1. Mo(110), with half a layer of O in threefold hollows (2×1), Mo atom (in C6H6Mo; bonded to 6 C, and to O and 3 Mo of the surface) of reacted Mo(C6H6)2 (split into C6H6Mo (on Mo and O) and C6H6 (with no bond to the surface)), coverage 0.89 per nm²: r²SCAN on r²SCAN+rVV10 geometries (remark: other products may be lower) ground-state Bader charge of Mo 0.79 e, Mo Bader charge (core-hole state, incl. hole charge) 0.39 e, Bader electrons gained by the adsorbate upon core-hole creation (overestimates the charge transfer) 1.22